Computed values

According to r2SCAN+rVV10, orthorhombic SnP (Pnnm, orthorhombic) has a formation energy per atom of 0.03 eV per atom.

At the Boltzmann equation in r2SCAN+rVV10 level, CuMgHg2GaTe5 (C2221) (temperature: 300) shows a directionally averaged lattice thermal conductivity κ_L at room temperature from the r2SCAN phonon BTE of 0.77 W m⁻¹ K⁻¹, a smallest principal value of the lattice thermal conductivity tensor at room temperature from the Boltzmann transport equation with r²SCAN of 0.55 W m⁻¹ K⁻¹, a κ_L anisotropy (max/min) at room temperature from the r²SCAN phonon BTE of 1.72, a mean fractional phonon linewidth ⟨Γ/ω⟩ at room temperature from vdW-corrected r²SCAN of 3.7 % and a wave-like tunneling fraction of the lattice thermal conductivity at room temperature from the Boltzmann transport equation with r2SCAN of 14.96 %.

According to HSE06 hybrid DFT, triclinic Rb12Th6Se19 (P1, triclinic) has a theoretical minimum direct band gap of 2.95 eV and a bandgap calculated with spin–orbit coupling (SOC) of 2.88 eV.

According to r2SCAN+rVV10, the (211) antiperovskite Ba3SnO surface (Pm-3m, cubic) has a work function φ of 2.15 eV.

At the r2SCAN meta-GGA level, the (102) tetragonal BeAl2SiN4 surface (I-4, tetragonal) shows a surface energy of 2.59 J/m^2.

At the r2SCAN meta-GGA level, BeSiPON3 (P21/m) shows a density of 3.16 g/cm3, a formation energy ΔE_cp relative to the most competing phases of 59 meV per atom and an energy of cohesion of 5.60 eV per atom.

According to r2SCAN meta-GGA, monoclinic Ca7LaPt2 (C2, monoclinic) has a G-modulus of 12 GPa and a modulus of elasticity of 30 GPa.

According to r2SCAN, of the electrons alone, at long wavelengths, rhombohedral SiO2 (R32, rhombohedral) has an optical birefringence of 0.015 and an index of refraction (n) of 1.431. When SiO2 (quartz) is measured, the refractive index is 1.544 (at 589 nm, uniaxial crystal). When SiO2 (quartz, P3121) is measured, the size of the birefringence is 0.0091 (single crystal, at 600 nm).

According to r2SCAN+rVV10, monoclinic Li2MgSnTe4 (Pm, monoclinic) has a density of 4.60 g/cm3, an energy of cohesion of 2.98 eV per atom and an electronic density of states at the Fermi level N(E_F) of 0.32 per eV per atom.

According to r2SCAN meta-GGA, CoO2 (Pnnm) has a G-modulus of 144 GPa and a modulus of elasticity of 362 GPa.

According to r2SCAN+D4, monoclinic Li7I8 (Cm, monoclinic) has a static relative permittivity of 16.7.

At the r2SCAN+rVV10, harmonic level, cubic Ru2NbIn (Fm-3m, cubic) shows a lowest Γ-point optical phonon frequency (r2SCAN, negative if imaginary) of 172 1/cm, a highest Γ-point phonon frequency without LO-TO splitting (r2SCAN) of 226 1/cm, a lowest cell-doubling phonon frequency (r2SCAN, negative if imaginary) of 110 1/cm, a phonon ω_min (r2SCAN, negative if imaginary, else 0) of 0 1/cm, a max. phonon freq. (r2SCAN) of 279 1/cm and a centre of gravity of the r²SCAN vibrational density of states of 179 1/cm.